RuO4 adsorbed on OH-terminated 4H-SiC(0001), with one OH on each top Si atom, coverage 1.02 per nm², intact / r2SCAN+rVV10 (remark: the gap nearly closes, so it's sensitive to the cell and method; an idealized termination) / surface distortion energy 0.03 eV / adsorbate distortion energy 0.01 eV / interaction energy of the deformed adsorbate and surface -0.44 eV / non-local dispersion part of the adsorption energy -0.23 eV / ΔZPE of adsorption 0.02 eV / highest normal-mode wavenumber of the adsorbate in the harmonic approximation 985 cm-1